Calculations on SnSi₁₁ (Cm) (-0.75% [001] uniaxial strain) with GFN1-xTB (tight binding) yield an atomic volume of 22.6 Å^3/atom.
With DFT (PBE), we obtain for Ti8Si5Ge3 (Pm) (+3% uniaxial strain along [010], other dimensions held) a D(E) averaged from about 0.4 eV below to about 0.4 eV above EF of 0.737 states/eV per atom, an elastic strain energy of 8.389 meV/atom and a longitudinal stress in uniaxial tension (+) or compression (−) of 5.707 GPa.
Calculations on Cs2SnGeI6 (P4/m) (-2% uniaxial strain along [001]) with SevenNet-l3i5 (machine-learned potential) yield an atomic volume of 45.7 Å^3/atom.
Calculations on KAgAlF₅ (Pmmm) with PBE+D3 yield an atomic volume of 16.1 Å^3/atom.
With DFT (PBE), we obtain for CdZnSSe (P3m1) (under biaxial strain of -1% in the (0001) plane) a strain perpendicular to the (0001) plane of 0.701 %.
Calculations on TaNbN₂ (Cm) with DFT (PBE) yield an E_form of -1.14 eV/atom.
Calculations on InVSe₄ (Pmn2₁) with DFT-LDA (remark: doubtful: the average over energy may be far from the value at the Fermi level itself, and can even change the other way) yield a D(E) averaged from about 0.4 eV below to about 0.4 eV above EF of 0.570 states/eV per atom.
Calculations on TaNbC₂ (P6̄m2) (under biaxial strain of +1.5% in the (0001) plane) with RPBE yield a D(E) averaged from about 0.2 eV below to about 0.2 eV above EF of 0.856 states/eV per atom.
Calculations on HCrO₂ (I4/m) with DFT (r2SCAN) yield a largest local magnetic moment (spin contribution) of 2.902 Bohr magnetons and a total-energy difference E − E_Cmcm of 52.08 meV/atom.
Calculations on CuZnO₂ (C2/m) with r²SCAN+D3(BJ) yield an E_form of -1.03 eV/atom.
With DFT (PBEsol), we obtain for MgHf₂O₅ (Cmcm) (+1.5% [001] uniaxial strain) a longest Mg bond length in the first coordination shell of 2.291 Å and a ⟨ε⊥⟩ of -0.305 %.
With DFT (PBE), we obtain for KFeS2 (C2/c) (remark: doubtful: it includes the strain energy of another functional's geometry) an E_form of -0.84 eV/atom.
Calculations on SrAl₆HfO₁₂ (C2) (under biaxial strain of -1.5% in the (001) plane) with DFT (PBE) yield an electron band mass of 0.62 m_0.
Calculations on Cs₂AgAsBr₆ (P4/mmm) with DFT (PBEsol) yield an atomic volume of 31.7 Å^3/atom.
With PET-OMat-S+D3(BJ) (machine-learned potential), we obtain for GaSb-I (under 4 GPa) an atomic volume of 26.9 Å^3/atom.
With DFT (r2SCAN), we obtain for Pb₂HfSnO₆ (C2/m) an average Pb-site bond length (5 nearest neighbors) of 2.627 Å.
With DFT (PBEsol), we obtain for Zr₂Nb₃C₂N₃ (Cm) (uniaxial [100] strain of +4.5%, laterally clamped) a calculated band gap Eg of 0.00 eV.
With DFT (PBE), we obtain for VAl (P4/mmm) (cell parameters taken from TiAl) a D(E) averaged from about 0.2 eV below to about 0.2 eV above EF of 0.862 states/eV per atom, an average vF of 3.178 10⁵ m/s and a largest local magnetic moment (spin contribution) of 0.002 Bohr magnetons.
Calculations on Nb₂CN (P4/nmm) (+3% [001] uniaxial strain) with DFT (PBE) yield a calculated band gap Eg of 0.00 eV.
With PET-OMAD-S+D3(BJ) (machine-learned potential), we obtain for Sr₃P₄ (Fdd2) an E_form of -1.05 eV/atom.
With DFT (PBE), we obtain for In5Al2P4As3 (R3m) (remark: doubtful: the gap is so narrow that the bands may be inverted) an electron band mass of 0.04 m_0.
With DFT (PBEsol), we obtain for WTiO₄ (Cmmm) (under biaxial strain of +3% in the (010) plane) an atomic volume of 11.3 Å^3/atom.
With DFT (r2SCAN), we obtain for SbFeO₂F₂ (C2/c) a smallest first-neighbour distance of antimony of 2.004 Å and a longest Sb bond length in the first coordination shell of 2.187 Å.
Calculations on SnPbSSe (R3m) with PET-OMAD-S (machine-learned potential) yield a lowest optical-branch frequency at the BZ center (negative for an imaginary mode) of 40.08 cm⁻¹.